Calculations on ordered Ta0.5Nb0.5Br2.5Cl1.5 (P1, triclinic) with GGA-PBE (remark: doubtful: it includes the strain energy of another functional's geometry) yield a formation energy referenced to the Cm phases of Nb2Br5Cl3 and Ta2Br5Cl3 of -3.806 meV per atom.